Calculated properties

wurtzite GaN [P63mc], Y on Ga's site, neutral, 1e20 defects/cm³ by r2SCAN + T-matrix and Boltzmann transport (remark: this method missed its lab check) -> κ$_L$ (⊥ c, 300 K) 126 W/(m K), κ$_L$ ∥ c at 300 K 120 W/(m K)
3C-SiC [F-43m], Cu on C's site, charge +3, Cu relaxed off the site, like an interstitial beside a vacancy, no free-carrier scattering by HSE06 (partly with r2SCAN force constants) + T-matrix and Boltzmann transport (remark: the same calculation in r2SCAN missed its lab check on dopants that give free carriers; the defect's scattering is probably a little low; may not be converged in the phonon mesh; from a small supercell, whose images affect the defect strongly) -> 300 K lattice thermal conductivity at a defect density of 1E17 cm-3 536 W/(m K), phonon heat conductivity for 1 × 10¹⁸ defects per cubic centimetre at 300 K 501 W/(m K), k$_L$ (300 K, defect conc. 1e19 cm⁻³) 368 W/(m K), lattice thermal conductivity κ$_L$ (300 K, 1e20 defects/cm³) 178 W/(m K)
rhombohedral ZnInGaO$_4$ (indium gallium zinc oxide) [R3m], sodium on the indium site, ordered model, charge -2, no free-carrier scattering, averaged over directions by PBEsol (partly with r2SCAN force constants) + T-matrix and Boltzmann transport (remark: the same calculation in r2SCAN missed its lab check on dopants that give free carriers; the defect's scattering is probably a little low; the change in the bonds probably reaches beyond the atoms calculated; the real, disordered material conducts heat much less well) -> 300 K lattice thermal conductivity at a defect density of 1E17 cm-3 23.2 W/(m K), phonon heat conductivity for 1 × 10¹⁸ defects per cubic centimetre at 300 K 23.2 W/(m K), k$_L$ (300 K, defect conc. 1e19 cm⁻³) 22.8 W/(m K), lattice thermal conductivity κ$_L$ (300 K, 1e20 defects/cm³) 19.8 W/(m K), κ$_L$ at 300 K with 1 × 10²¹ defects/cm³ 11.4 W/(m K)
zinc-blende GaSb [F-43m], C on Sb's site, charge -1, no free-carrier scattering, 1e20 defects/cm³ by r2SCAN + T-matrix and Boltzmann transport (remark: this method missed its lab check on dopants that give free carriers) -> phonon thermal conductivity at 300 K with the defect's mass mismatch but unchanged force constants 26.5 W/(m K)
bixbyite indium oxide, erbium on the indium site, C2-symmetric In site, neutral, 1e20 defects/cm³ by r2SCAN + T-matrix and Boltzmann transport (remark: this method missed its lab check) -> lattice thermal conductivity at 300 K with a boundary scattering length of 20 nm 3.70 W/(m K), lattice thermal conductivity at 300 K with a boundary scattering length of 100 nm 6.14 W/(m K), lattice thermal conductivity at 300 K with a boundary scattering length of 1000 nm 10.3 W/(m K)
cubic boron nitride, magnesium on the boron site, charge -1, no free-carrier scattering by HSE06 (partly with r2SCAN force constants) + T-matrix and Boltzmann transport (remark: the same calculation in r2SCAN missed its lab check on dopants that give free carriers; the defect's scattering is probably a little low) -> 300 K lattice thermal conductivity at a defect density of 1E17 cm-3 902 W/(m K), phonon heat conductivity for 1 × 10¹⁸ defects per cubic centimetre at 300 K 875 W/(m K), k$_L$ (300 K, defect conc. 1e19 cm⁻³) 730 W/(m K), lattice thermal conductivity κ$_L$ (300 K, 1e20 defects/cm³) 418 W/(m K), κ$_L$ at 300 K with 1 × 10²¹ defects/cm³ 167 W/(m K)
baddeleyite-type hafnium oxide, aluminum on the hafnium site, charge +1, no free-carrier scattering, 1e20 defects/cm³, averaged over directions by HSE06 (partly with r2SCAN force constants) + T-matrix and Boltzmann transport (remark: the same calculation in r2SCAN missed its lab check on dopants that give free carriers; the host's anharmonic force constants fit less well than usual; rough, as a distortion around the defect is nearly unstable) -> phonon thermal conductivity at 300 K with the defect's mass mismatch but unchanged force constants 12.2 W/(m K)
cubic boron arsenide, beryllium on the boron site, charge -1, no free-carrier scattering by r2SCAN + T-matrix and Boltzmann transport (remark: this method missed its lab check on dopants that give free carriers) -> 300 K lattice thermal conductivity at a defect density of 1E17 cm-3 1440 W/(m K), phonon heat conductivity for 1 × 10¹⁸ defects per cubic centimetre at 300 K 1360 W/(m K), k$_L$ (300 K, defect conc. 1e19 cm⁻³) 909 W/(m K), lattice thermal conductivity κ$_L$ (300 K, 1e20 defects/cm³) 306 W/(m K), κ$_L$ at 300 K with 1 × 10²¹ defects/cm³ 102 W/(m K)
β-gallium oxide, lithium interstitial, charge +1, no free-carrier scattering, averaged over directions by PBEsol (partly with r2SCAN force constants) + T-matrix and Boltzmann transport (remark: the same calculation in r2SCAN missed its lab check on dopants that give free carriers; the defect's scattering is probably a little low) -> 300 K lattice thermal conductivity at a defect density of 1E17 cm-3 17.0 W/(m K), phonon heat conductivity for 1 × 10¹⁸ defects per cubic centimetre at 300 K 16.9 W/(m K), k$_L$ (300 K, defect conc. 1e19 cm⁻³) 16.7 W/(m K), lattice thermal conductivity κ$_L$ (300 K, 1e20 defects/cm³) 14.8 W/(m K), κ$_L$ at 300 K with 1 × 10²¹ defects/cm³ 9.38 W/(m K)
alpha-Al2O3 [R-3c], Cu on Al's site, neutral, 2 unpaired electrons, 1e20 defects/cm³, averaged over directions by PBEsol (partly with r2SCAN force constants) + T-matrix and Boltzmann transport (remark: the same calculation in r2SCAN missed its lab check; leaves out scattering by the defect's spin or reorientation) -> phonon thermal conductivity at 300 K with the defect's mass mismatch but unchanged force constants 32.7 W/(m K), lattice thermal conductivity κ$_L$ at 300 K including only the force-constant perturbation of the defect 35.4 W/(m K)
B3 aluminum arsenide, tin on the arsenic site, charge -1, no free-carrier scattering, 1e20 defects/cm³ by r2SCAN + T-matrix and Boltzmann transport (remark: this method missed its lab check on dopants that give free carriers; the defect's scattering is probably a little low) -> lattice thermal conductivity at 300 K with a boundary scattering length of 20 nm 7.18 W/(m K), lattice thermal conductivity at 300 K with a boundary scattering length of 100 nm 15.4 W/(m K), lattice thermal conductivity at 300 K with a boundary scattering length of 1000 nm 29.1 W/(m K)
rutile GeO2 [P42/mnm], Al on Ge's site, charge -1, no free-carrier scattering, 1e20 defects/cm³, averaged over directions by r2SCAN + T-matrix and Boltzmann transport (remark: this method missed its lab check on dopants that give free carriers; the defect's scattering is probably a little low) -> lattice thermal conductivity at 300 K with a boundary scattering length of 20 nm 14.4 W/(m K), lattice thermal conductivity at 300 K with a boundary scattering length of 100 nm 26.2 W/(m K), lattice thermal conductivity at 300 K with a boundary scattering length of 1000 nm 40.4 W/(m K)
3C-gallium phosphide, arsenic on the gallium site, charge +2, no free-carrier scattering, 1e20 defects/cm³ by PBEsol (partly with r2SCAN force constants) + T-matrix and Boltzmann transport (remark: the same calculation in r2SCAN missed its lab check on dopants that give free carriers; the defect's scattering is probably a little low) -> lattice thermal conductivity κ$_L$ at 300 K including only the force-constant perturbation of the defect 72.9 W/(m K)
diamond-cubic germanium, hydrogen interstitial, charge +1, no free-carrier scattering, 1e20 defects/cm³ by HSE06 (partly with r2SCAN force constants) + T-matrix and Boltzmann transport (remark: the same calculation in r2SCAN missed its lab check on dopants that give free carriers; rough, as an atom is too loosely held to be harmonic) -> lattice thermal conductivity at 300 K with a boundary scattering length of 20 nm 7.99 W/(m K), lattice thermal conductivity at 300 K with a boundary scattering length of 100 nm 17.2 W/(m K), lattice thermal conductivity at 300 K with a boundary scattering length of 1000 nm 32.0 W/(m K)
zincite (zinc oxide), vacancy on Zn's site, charge -2, no free-carrier scattering, 1e20 defects/cm³ by PBEsol (partly with r2SCAN force constants) + T-matrix and Boltzmann transport (remark: the same calculation in r2SCAN missed its lab check on dopants that give free carriers; the defect's scattering is probably a little low; a lower structure may have been missed; this charge state may not be the stable one; rough, as an atom is too loosely held to be harmonic) -> κ$_L$ (⊥ c, 300 K) 19.9 W/(m K), κ$_L$ ∥ c at 300 K 24.3 W/(m K)
zinc-blende GeSi [F-43m], Zr on Si's site, ordered model, neutral, Zr relaxed off the site, 1e20 defects/cm³ by r2SCAN + T-matrix and Boltzmann transport (remark: this method missed its lab check; the real, disordered material conducts heat much less well) -> lattice thermal conductivity at 300 K with a boundary scattering length of 20 nm 6.49 W/(m K), lattice thermal conductivity at 300 K with a boundary scattering length of 100 nm 11.6 W/(m K), lattice thermal conductivity at 300 K with a boundary scattering length of 1000 nm 19.1 W/(m K)
ZB gallium arsenide, nitrogen on the arsenic site, neutral by r2SCAN + T-matrix and Boltzmann transport (remark: this method missed its lab check) -> 300 K lattice thermal conductivity at a defect density of 1E17 cm-3 42.5 W/(m K), phonon heat conductivity for 1 × 10¹⁸ defects per cubic centimetre at 300 K 42.3 W/(m K), k$_L$ (300 K, defect conc. 1e19 cm⁻³) 40.5 W/(m K), lattice thermal conductivity κ$_L$ (300 K, 1e20 defects/cm³) 31.4 W/(m K), κ$_L$ at 300 K with 1 × 10²¹ defects/cm³ 16.5 W/(m K)
ZnTe [F-43m] by PBEsol (partly with r2SCAN force constants) + Boltzmann transport (3- and 4-phonon scattering) (remark: well above measurements, though those samples conduct poorly) -> lattice thermal conductivity at 300 K without isotope scattering 22.7 W/(m K)
wurtzite AlN [P63mc], As on N's site, neutral, averaged over directions by HSE06 (partly with r2SCAN force constants) + T-matrix and Boltzmann transport (remark: the same calculation in r2SCAN missed its lab check) -> 300 K lattice thermal conductivity at a defect density of 1E17 cm-3 338 W/(m K), phonon heat conductivity for 1 × 10¹⁸ defects per cubic centimetre at 300 K 325 W/(m K), k$_L$ (300 K, defect conc. 1e19 cm⁻³) 262 W/(m K), lattice thermal conductivity κ$_L$ (300 K, 1e20 defects/cm³) 133 W/(m K), κ$_L$ at 300 K with 1 × 10²¹ defects/cm³ 43.7 W/(m K)
diamond cubic silicon [Fd$\bar{3}$m], substitutional manganese atom, neutral, 3 unpaired electrons, 1e20 defects/cm³ by r2SCAN + T-matrix and Boltzmann transport (remark: this method missed its lab check; leaves out scattering by the defect's spin or reorientation; rough, as its electronic state depends on the k-points; sensitive to a small gap between the defect's levels) -> phonon thermal conductivity at 300 K with the defect's mass mismatch but unchanged force constants 126 W/(m K), lattice thermal conductivity κ$_L$ at 300 K including only the force-constant perturbation of the defect 41.7 W/(m K)
cassiterite (tin dioxide), vanadium on the tin site, charge +1, no free-carrier scattering, 1e20 defects/cm³, averaged over directions by HSE06 (partly with r2SCAN force constants) + T-matrix and Boltzmann transport (remark: the same calculation in r2SCAN missed its lab check on dopants that give free carriers; the defect's scattering is probably a little low; the change in the bonds probably reaches beyond the atoms calculated; rough, as an atom is too loosely held to be harmonic) -> lattice thermal conductivity κ$_L$ at 300 K including only the force-constant perturbation of the defect 35.3 W/(m K)
cubic MgO (magnesium oxide) [Fm$\bar{3}$m], erbium on the magnesium site, charge +1, no free-carrier scattering, 1e20 defects/cm³ by PBEsol (partly with r2SCAN force constants) + T-matrix and Boltzmann transport (remark: the same calculation in r2SCAN missed its lab check on dopants that give free carriers) -> phonon thermal conductivity at 300 K with the defect's mass mismatch but unchanged force constants 42.6 W/(m K)
cubic boron phosphide, arsenic interstitial, charge -1, no free-carrier scattering, 1e20 defects/cm³ by r2SCAN + T-matrix and Boltzmann transport (remark: this method missed its lab check on dopants that give free carriers) -> phonon thermal conductivity at 300 K including only the defect's force-constant perturbation and not its mass 198 W/(m K)
cubic C (carbon) [Fd$\bar{3}$m], zinc interstitial, neutral by r2SCAN + T-matrix and Boltzmann transport (remark: this method missed its lab check; rough, as it's largely extrapolated to long waves) -> κ$_L$ at 300 K with 1 × 10²¹ defects/cm³ 130 W/(m K)
β-Si3N4 [P63/m], Ge on Si's site, neutral, 1e20 defects/cm³, averaged over directions by PBEsol (partly with r2SCAN force constants) + T-matrix and Boltzmann transport (remark: the same calculation in r2SCAN missed its lab check; this method makes the pure crystal's conductivity far too high) -> phonon thermal conductivity at 300 K with the defect's mass mismatch but unchanged force constants 103 W/(m K), lattice thermal conductivity κ$_L$ at 300 K including only the force-constant perturbation of the defect 140 W/(m K)